Crystal	Symmetry	Case	Theory	Remark	Result
sulvanite Cu3NbS4	-	-	DFT (LDA)	-	calculated smallest direct gap 2.104 eV
BaSrTa2O6	P4/mmm, #123	-	TPSS	doubtful	density of states within about 0.2 eV of the Fermi level 0.242 states/eV per atom
PdCo2GeSi2	P4mm	at 4 GPa	rVV10	-	largest spin moment on one atom 0.629 μB
Mg2AsBr	R3m, #160	-	DFT (LDA)	doubtful	elastic constant C44 8.14 GPa; Poisson's ratio (Hill average) 0.364; longitudinal speed of sound in a polycrystal 3.733 km/s; transverse speed of sound in a polycrystal 1.727 km/s; elastic Debye temperature 190.3 K
In3P2As	P3m1, #156	-	DFT (r2SCAN)	-	energy of formation -0.38 eV per atom
MnP-type IrSi	Pnma	-	DFT-PBEsol	-	density of states within about 0.2 eV of the Fermi level 0.389 states/eV per atom
Nb2Cr2CN	P4mm, #99	ε_biax = -0.75% in the (001) plane	DFT (LDA)	-	volume 10.8 Å³ per atom
Sn3PbS2Se2	-	sheet, +0.75% biaxial strain in its plane	optB88-vdW	doubtful	electron affinity 3.33 eV